First-principles data

rMS-RPBEl gives InSb2O4Br [P4/mmm] an onset of strong absorption (10 per μm) of 2.998 eV, a reflectance at 589 nm of 21.98 %, a refractive index at 589 nm of 2.763, an extinction coefficient at 589 nm of 0.080, a refractive index at 193 nm of 1.508 and an extinction coefficient at 193 nm of 2.028.